1. ferroelectric LiNbO3, vanadium-for-Li substitution: r²SCAN with HSE06 band edges (remark: such peaks were too low in GaN; this method missed its lab check on levels) emission peak energy for radiative electron capture in charge state +4 1.65 eV
2. zinc-blende ZnS [F-43m, cubic], N_i: r²SCAN with HSE06 band edges (remark: a lower state may be missing; such peaks were too low in GaN) emission peak energy for radiative electron capture in charge state +1 1.57 eV